When cubic Al2CoRu [#225] is calculated with LDA, the energy of formation is -0.69 eV/atom.
When orthorhombic Hf2GeO6 [#71] is calculated with GGA-PBE, the energy of formation is -2.56 eV/atom.
When tetragonal NiO [#129] is calculated with r²SCAN (remark: doubtful: it includes the strain energy of another functional's geometry), the energy of formation is -0.70 eV/atom. Experimentally, NiO (NaCl type, Fm-3m) has a formation enthalpy of -58.4 kcal/mol, or -1.27 eV/atom (298 K).
When Cu2PbSnSe5 [P3m1] is calculated with LDA, the energy of formation is -0.20 eV/atom.
We ran GGA-PBEsol on cubic WTi3C4 [#221] and found that its energy of formation is -0.76 eV/atom.
When rhombohedral Nb2CTi [#166] is calculated with GGA-PBE, the energy of formation is -0.34 eV/atom.
When monoclinic PtMnS4 [#10] is calculated with rev-vdW-DF2, the energy of formation is -0.55 eV/atom.
When Pb2SnTiO6 [P4/mmm] is calculated with GGA-PBEsol, the energy of formation is -1.90 eV/atom.
When Al3BSb2As2 [Pmm2] is calculated with MACE-MPA-0 (machine-learned potential), the energy of formation is -0.05 eV/atom.
We ran PET-OMAD-S (machine-learned potential) on tetragonal YAl5N6 [#123] and found that its energy of formation is -1.24 eV/atom.
When monoclinic Ge4SSe2Te [#6] is calculated with GGA-PBEsol (remark: doubtful: it includes the strain energy of another functional's geometry), the energy of formation is -0.19 eV/atom.
We ran TPSS on Sr3Ti2SnO9 [P4/mmm] and found that its energy of formation is -2.90 eV/atom.
We ran LDA on Mg3SeTe2 [Imm2] and found that its energy of formation is -0.93 eV/atom.
We ran PW91 on 18R-ZnS [R3m] (started as R3m (form 1)) (remark: doubtful: it includes the strain energy of another functional's geometry) and found that its energy of formation is -0.85 eV/atom. Experimentally, ZnS (cubic, F-43m) has a formation enthalpy of -205.2 kJ/mol (298 K).
When hexagonal Ge2Sb2Te5 is calculated with rVV10, the energy of formation is -0.11 eV/atom. As measured, it has a formation enthalpy of -96.16 kJ/mol (layered tetradymite-like, 298 K, silver-saturated, extrapolated from 455-505 K, EMF of galvanic cells).
When monoclinic Bi2NbTa [#7] is calculated with LAK (remark: doubtful: it includes the strain energy of another functional's geometry), the energy of formation is 0.64 eV/atom.
When orthorhombic Pt2Ni2Mo3W [#25] is calculated with GGA-PBEsol, the energy of formation is -0.17 eV/atom.
We ran PBEsol+D3(BJ) on Mg3Zn5O8 [P3m1] (P3m1 order with 25% unlike pairs) (remark: doubtful: it includes the strain energy of another functional's geometry) and found that its energy of formation is -1.92 eV/atom.
We ran rSCAN on cubic Ag3NO4 [#218] (remark: doubtful: it includes the strain energy of another functional's geometry) and found that its energy of formation is -0.08 eV/atom.
We ran GGA-PBEsol on tetragonal AlLa6Sb [#123] and found that its energy of formation is -0.43 eV/atom.
We ran MACE-MPA-0 (machine-learned potential) on rhombohedral TiSc2SrO6 [#146] and found that its energy of formation is -3.40 eV/atom.
We ran GGA-PBEsol on trigonal Zn2SSe [#156] and found that its energy of formation is -0.73 eV/atom.
When cubic Li11Co2 [#217] is calculated with LAK (remark: not the ground state; doubtful: it includes the strain energy of another functional's geometry), the energy of formation is 0.24 eV/atom.
We ran rev-vdW-DF2 on Nb2ZrTi2N5 [Cm] (remark: doubtful: it includes the strain energy of another functional's geometry) and found that its energy of formation is -1.63 eV/atom.